DFT results

HSE06 run on interstitial C near SiO2 on the (0001) and (000-1) faces of 4H-SiC, 6.1 Å into the 4H-SiC from interface 2, the C face, (000-1), of 4H-SiC against SiO2, bonded to 1 C + 2 Si at charge +2, bonded to 4 Si at charge -2 (remark: one site in one model; this method missed its lab check) finished: Fermi contact term of the C-13 hyperfine interaction on the highest-spin-density atom, charge state 0 = 17.0 MHz